First-principles data

Calculations on monoclinic InY6Si2Te3 (C2/m) with r2SCAN+rVV10 yield a volume of 27.9 A^3/atom.
Calculations on PdSnAs (P21/c) with DFT (r2SCAN) yield a CIE L* of 80, a CIE 1976 a* coordinate of 0.00, a CIE 1976 b* coordinate of 0.00 and a CIELAB chroma C* of 0.00.
With r2SCAN+U shifted to the HSE06 gap, we obtain for α-MnTe2O5 a refractive index at 589 nm (E ⊥ c) of 2.00 and a RI at 589 nm (along c) of 2.17.
Calculations on tetragonal ordered MgIn0.5Al0.5 (I4/mmm) with DFT (r2SCAN) yield a density of states at the Fermi energy of 0.36 per eV per atom.